First-principles data

Ga2SeS (space group P2/m) by HISS -> theoretical minimum vertical band gap 2.465 eV, m_h* (harmonic average over directions) 0.392 mₑ